Calculated properties

With r²SCAN+D3(BJ), we obtain for a 2D slab of Ge$_{3}$As$_{2}$P (No. 12) (layer count 2) a directional harmonic mean hole mass ⟨1/m$_{h}$*⟩⁻¹ of 0.832 mₑ.

With PBEsol, we obtain for Pd$_{3}$Ti$_{2}$ZrGeSi$_{2}$ (No. 8) a directional harmonic mean hole mass ⟨1/m$_{h}$*⟩⁻¹ of 0.795 mₑ, a median ħω of optical transitions of 2.525 eV and a ΔE$_{mix}$ vs. Imm2 Ti$_{3}$Pd$_{3}$GeSi$_{2}$ and Imm2 Zr$_{3}$Pd$_{3}$GeSi$_{2}$ of 10.88 meV per atom.

Calculations on Cr2Cu2SbS6 (C2/m) with r²SCAN+rVV10 (remark: doubtful: the gap is so narrow that the bands may be inverted) yield a directional harmonic mean hole mass ⟨1/m$_{h}$*⟩⁻¹ of 0.849 mₑ.

Calculations on a 2D slab of Ti$_{2}$Zr$_{3}$S$_{10}$ (No. 12) (layer number N = 1) with r²SCAN+D3(BJ) yield a directional harmonic mean hole mass ⟨1/m$_{h}$*⟩⁻¹ of 0.240 mₑ.

Calculations on Mg$_{5}$S$_{4}$Te (No. 87) with r2SCAN yield a directional harmonic mean hole mass ⟨1/m$_{h}$*⟩⁻¹ of 0.879 mₑ.

With r2SCAN, we obtain for CdHgZn2Te4 (Cm) a directional harmonic mean hole mass ⟨1/m$_{h}$*⟩⁻¹ of 0.203 mₑ.

With rev-vdW-DF2, we obtain for BiSc$_{2}$SbTe$_{6}$ (No. 8) a directional harmonic mean hole mass ⟨1/m$_{h}$*⟩⁻¹ of 0.279 mₑ.

With PBEsol, we obtain for Cu$_{2}$LaTlCl$_{6}$ (No. 148) (remark: doubtful) a directional harmonic mean hole mass ⟨1/m$_{h}$*⟩⁻¹ of 3.785 mₑ.